## potassium manganese chloride [P2₁/m], neutral fluorine interstitial (Fᵢ), cell size N_atoms = 30
r2SCAN results
remark: not the ground state
largest atomic shift in the host crystal: 2.283 Å

## Mg2ZnS3 [Cc], Sb substituting for Mg (site 2 of 2), 1 in 12
WC results
total spin moment per cell: 1 Bohr magnetons
largest atomic spin magnetic moment: 0.262 Bohr magnetons

## TiMo₃Si₂C₆ [P3m1], zirconium-for-titanium substitution (ZrTi), 1 of 4 replaced
r2SCAN+SOC results
density of electronic states g(E) within roughly 0.4 eV on either side of the Fermi level: 0.386 states/eV per atom

## Zr₂Sn₂S₃Se₅ [P3m1], neutral selenium vacancy (VSe) (site 5 of 5), 36-atom host supercell, chemical potentials taken from the elemental phases
rVV10 results
remark: doubtful
formation energy E_f: 3.00 eV

## MgCdSSe [Pmc2₁], tellurium-for-selenium substitution (TeSe), 1 of 8 replaced
TASK results
calculated largest spacing between adjacent energy levels near the Fermi level: 3.368 eV
calculated energy gap between occupied and unoccupied states: 3.368 eV

## (100) potassium aurate surface [Cmcm], thickness t = 10.8 Å
r2SCAN+D4 results
EA: 2.73 eV

## Sr₂Bi₂O₅ [P2₁/c], neutral bismuth vacancy (VBi), cell size N_atoms = 36
Hartree-Fock results
total spin moment per cell: 1 Bohr magnetons
largest atomic spin magnetic moment: 0.948 Bohr magnetons

## Pd₂Ag₅ [C2/m], copper-for-silver substitution (CuAg) (site 1 of 3), 1 of 20 replaced
MS0 results
density of electronic states g(E) within roughly 0.4 eV on either side of the Fermi level: 0.290 states/eV per atom